Simulation summary

Crystal; System; Functional; Remark; Total energy relative to the wurtzite structure [meV per formula unit]
(Ca, Sn)-codoped GaN in the rocksalt structure (4.17% and 4.17% of cation sites, respectively); no applied stress, one SQS realization with cell contents Ga₄₄Ca₂Sn₂N₄₈; HSE06 on r2SCAN+rVV10 geometries; the same calculation in r2SCAN+rVV10 missed its lab check; 851.0
ZnO:Na,Ga (4.17 and 4.17 cat%, respectively), layered hexagonal structure with the layers fixed flat; no applied stress, one SQS realization with cell contents Zn₄₄Na₂Ga₂O₄₈; r2SCAN+rVV10; not checked against measurements; 94.7
zinc blende ZnS; no applied stress or strain; HSE06 on r2SCAN+rVV10 geometries; not checked against measurements; -3.2
zincblende ZnO with 8.33% of the anion sites occupied by S; relaxed lattice, Zn₄₈O₄₄S₄ simulation cell; r2SCAN+rVV10; not checked against measurements; 18.4